Computed values

| Crystal | Method | Stretched C-O bond length in the TS geometry (bond breaking) [angstrom] | ν‡ (magnitude of the imaginary frequency, fixed slab) [1/cm] | net atomic Bader charges summed over the adsorbate in the transition state [e] | Zero-point energy correction to the forward activation energy [eV] |
|---|---|---|---|---|---|
| reaction cyclo[C(CH3)(O)CHCHCHCHCH]* → PhMe* + O* on Mo(110) | rev-vdW-DF2 | 1.74 | 330 | -1.75 | -0.05 |